r2SCAN+rVV10 predicts that a vacuum-separated Hf₀.₅Zr₀.₅O₂ (101) slab containing 8 cation planes and constructed from the non-centrosymmetric orthorhombic structure (space group Pca2_1) (polar axis c, Hf and Zr in alternate planes, with 1 NH3 taken up on each face per 37 Å² cell) (remark: not checked against measurements; it may have no barrier to the lower form; only metastable) has a vertical distance from cation layer 7 to cation layer 8, counted from the surface with positive bound charge of 1.684 angstrom.